According to optB88-vdW//rev-vdW-DF2, CH3CH2OH* → CH3CHOH* + H* on Rh(111) already carrying 3.0 × 10¹⁴ CH2CHCH2/cm² (1.01 nm² cell) (remark: not checked against measurements) has a reaction energy with each species adsorbed separately of 0.27 eV. At the r2SCAN+rVV10//rev-vdW-DF2 level, the reaction HfCp2Cl* → HfCp2* + Cl* on Hf/N-terminated HfN(100) (remark: this method puts whole depositions too far uphill) shows a reaction energy with each species adsorbed separately of 0.07 eV.